First-principles data

DFT (r2SCAN) predicts that a Zn atom (neighbours O at 1.95, 1.97, 1.97, 2.12 and 2.37 Å; nearest metal Zn at 2.69 Å; 4.79 Å from the defect) at an O vacancy holding one H (charge 0; as H on metal; the missing O was bonded to 1 Ga and 2 Zn; nearest metals Zn at 1.2 Å, Ga at 1.7 Å, Zn at 2.5 Å, Zn at 3.3 Å and Ga at 3.4 Å) in a-Ga-Zn-O (cation ratio Ga:Zn = 1:2) (remark: not checked against measurements; a learned potential made the glass; it may ionize in a larger cell; the isotropic part lacks core polarization; this form is never the stable one in HSE06) has a Fermi contact term a_iso for ⁶⁷Zn of 18.9 MHz, a smallest-magnitude principal value of the ⁶⁷Zn hyperfine tensor of 17.8 MHz, a principal ⁶⁷Zn HFCC (middle in magnitude) of 18.1 MHz and a principal ⁶⁷Zn HFCC (largest in magnitude) of 20.8 MHz.